Compound  System  Method  Remark  Result
diffusion of C along the Cu(111)–TaN(0001) coincidence boundary, with N-terminated WC-type TaN  4:3 coincidence cell, rotation angle 30°, TaN strained by -0.6% and -0.6%  PBEsol  the same calculation in r2SCAN missed its lab check; an idealized interface  activation energy including any defect formation (along [-101]) 1.36 eV; activation energy including any defect formation (along [1-21]) 1.36 eV; activation energy in the easiest direction minus the bulk's 0.16 eV; activation energy in the easiest direction minus the bulk's, plus the segregation energy -0.13 eV
interphase-boundary diffusion of Pt along coincidence-matched Cu(111)/β-Si$_3$N$_4$(0001)  9:1 coincidence cell, rotation angle 0°, Si$_3$N$_4$ strained by -0.3% and -0.3%  PBEsol  the same calculation in r2SCAN missed its lab check; an idealized interface  activation energy including any defect formation (along [-101]) 2.13 eV; activation energy including any defect formation (along [1-21]) 2.13 eV